DFT results

Y4BrCl3 (P3m1) by r²SCAN+rVV10 => mass per unit volume 3.99 g/cc, decomposition energy ΔEd (compound minus competing phases) 38 meV/atom, cohesive energy of the solid 4.57 eV per atom